{"formula": "the reaction HfCp2* → Hf(Cp)* + (Cp)* on Hf/N-terminated HfN(100)", "xc": "rev-vdW-DF2", "remark": "DFT didn't follow the whole path", "hafnium-carbon distance in the activated complex (bond being broken) [Å]": 2.45, "imaginary frequency of the transition state (magnitude, rigid slab) [cm^-1]": 65, "net Bader charge of the adsorbate at the transition state [e]": -0.18, "ZPE correction to the forward barrier [eV]": -0.08}